Calculated properties

r²SCAN+rVV10 run on cubic Gd4Bi3 (I-43d) finished: average volume per atom = 30.0 Å^3/atom
HSE06 run on BaPtF6 (R-3m) finished: average volume per atom = 15.0 Å^3/atom
PBE run on rhombohedral K3SbS3 (potassium thioantimonite) (R3c) finished: average volume per atom = 31.6 Å^3/atom
HSEsol run on tetragonal Ba2HgSe2 (P4/nmm) finished: average volume per atom = 33.2 Å^3/atom
PBE run on orthorhombic ordered LaNiSb0.5P0.5 (Pmmn) finished: average volume per atom = 21.6 Å^3/atom
PBE+U run on rhombohedral Ba2MnFeO6 (R-3m) finished: average volume per atom = 13.4 Å^3/atom
r²SCAN+D4 run on SbAs2S3I3 (P21) finished: average volume per atom = 31.7 Å^3/atom
r²SCAN run on orthorhombic CaAcV2O6 (Pmn2_1) finished: average volume per atom = 11.7 Å^3/atom